- EtCp adsorbed on Ir(100): rev-vdW-DF2 shortest bond from adsorbate C to surface Ir 2.14 Å, longest C-C bond length within the adsorbate 1.54 Å
- CH3C(O)CHCCH2 adsorbed on Si-terminated IrSi(011) (axes b < a < c) precovered with 2.5 OH per nm², surface cell area 1.57 nm²: rev-vdW-DF2 shortest bond from adsorbate C to surface Ir 2.17 Å, shortest bond from adsorbate C to surface Si 1.88 Å, shortest bond from adsorbate O to surface Si 1.74 Å, longest C-C bond length within the adsorbate 1.48 Å, C-O bond length within the adsorbate 1.33 Å